First-principles data

With rVV10, we obtain for IrOsSe₄ [P2/m, no. 10] (at 2 GPa) a d_max from Os to its first coordination shell of 2.530 angstrom and a volume change of -3.054 %.